{"formula": "ordered BaTe0.75S0.25", "sg": "P2/c, monoclinic", "xc": "r2SCAN+rVV10", "mean atoms-in-molecules (AIM) charge on Ba [e]": 1.42, "mean atoms-in-molecules (AIM) charge on Te [e]": -1.40, "mean atoms-in-molecules (AIM) charge on S [e]": -1.49}